Calculated properties

crystal & space group & method & result \\
\hline
MgZnGa5 & P4/mmm, tetragonal & DFT-r2SCAN & stiffness coefficient c44 3.9 GPa \\
Y2Pd3AuSn4 & P-4m2, tetragonal & DFT-r2SCAN & stiffness coefficient c44 12.5 GPa \\
RhPd3In4 & P4/mmm, tetragonal & DFT-r2SCAN & stiffness coefficient c12 126 GPa \\
Ba2GaBi5 & I4mm, tetragonal & r²SCAN+rVV10 & stiffness coefficient c11 51.3 GPa; stiffness coefficient c12 39.3 GPa; stiffness coefficient c13 10.7 GPa; stiffness coefficient c33 32.8 GPa \\